Simulation summary

Mg2NiPd [Fm-3m] by optPBE-vdW -> lowest optical phonon at the zone centre (negative if imaginary) 121.5 cm⁻¹
NiSn2 [I4/mcm] by r2SCAN -> density of states within about 0.2 eV of the Fermi level 0.436 states/eV per atom, Drude plasma energy (mean over directions) 5.509 eV, Drude plasma energy (in the basal plane) 5.583 eV, Drude plasma energy (along c) 5.356 eV, resistivity times mean free path, ρλ (mean over directions) 12.50 10⁻¹⁶ Ω m², resistivity times mean free path, ρλ (in the basal plane) 12.52 10⁻¹⁶ Ω m²